ωB97X-D3(BJ) predicts that the gas-phase ligand exchange SiHCl(CH3)2 + Al(CH3)3 → SiH(CH3)3 + Al(CH3)2Cl has an entropy of the singlet transition state relative to the separated reactants at 298 K and 1 bar of -184.2 J/(mol K) and a vibrational zero-point component of Δ‡H on the singlet PES referenced to the separated reactants of 7.7 kJ/mol.